Calculated properties

We ran rVV10 on ZrPtSSe3 (space group #6) and found that its wavenumber of the lowest-lying optical phonon at the Brillouin zone centre (negative if imaginary) is 74.93 cm-1.
We ran DFT-HSE06 on TiBiSe2 (titanium bismuth selenide) (space group #187) and found that its wavenumber of the lowest-lying optical phonon at the Brillouin zone centre (negative if imaginary) is 38.34 cm-1.
When intermetallic PtAl4Sn (space group #123) is calculated with HSE12s, the wavenumber of the lowest-lying optical phonon at the Brillouin zone centre (negative if imaginary) is 82.17 cm-1.
When Ta4N3 (tantalum nitride) (space group #139) ([001] axis strained uniaxially by +2.4%) is calculated with DFT-PBEsol, the wavenumber of the lowest-lying optical phonon at the Brillouin zone centre (negative if imaginary) is -54.63 cm-1.